Simulation summary

Compound & Symmetry & System & Theory & Remark & Result \\
\hline
MnVC₂ & No. 187 & (11-20) facet, 4.0 Å film & PET-OMat-S (machine-learned potential) & - & γ_surf 3.05 J m-2 \\
ordered Ge₀.₇₅Si₀.₂₅O₂ & No. 10 & neutral O vacancy (site 4 of 4), 48-atom cell, from the pure elements & DFT (PBE) & - & defect formation energy 4.09 eV \\
Hf₂GaSb₃ & No. 115 & neutral Sb-on-Hf antisite, 24-atom cell & DFT (PBE) & - & electronic density of states near the Fermi level (within about 0.4 eV) 0.406 states/eV per atom \\
MgCdTeSe & No. 24 & - & PET-OMat-S (machine-learned potential) & - & E_form -0.79 eV/atom \\
Hf₃NbC₄ & No. 166 & neutral Nb-on-Hf antisite (site 1 of 2), 32-atom cell, from the pure elements & PET-MAD-S 1.6 (machine-learned potential) & - & defect formation energy 0.78 eV \\
Mo4S7Se & Pm & As substituting for S (site 2 of 7), 14.3% As & PBE+D3(BJ) & - & length of lattice vector a 5.494 Å; b-axis length 3.175 Å; lattice constant c 12.09 Å; average nearest-neighbor distance at the 3-coordinate dopant site 2.539 Å; relative change in volume per atom -0.005 % \\
Ti₄O₅ & No. 87 & - & DFT (LDA) & - & electronic density of states near the Fermi level (within about 0.2 eV) 0.441 states/eV per atom \\
SnGePI & No. 31 & freestanding sheet, 2 layers & GLLB-SC & doubtful: the k-points may have missed a band edge, or a crossing of bands & theoretical energy gap 1.73 eV \\